diffusion of the Al vacancy along the Σ5 (210)[001] symmetric tilt grain boundary in L12 Al3Sc; RPBE (remark: not checked against measurements); segregation energy of the defect from the Al3Sc lattice interior (negative = trapped at the boundary) -0.74 eV
diffusion of the Al vacancy along the coincidence interface of Al3Sc(111) with N-terminated TiN(111), periodic interface cell with 1:4 surface cells, 0° between the lattices, TiN strain -3.4% × -3.4%; r²SCAN (remark: this method missed its lab check; an idealized interface); segregation energy of the defect from the Al3Sc lattice interior (negative = trapped at the boundary) -0.48 eV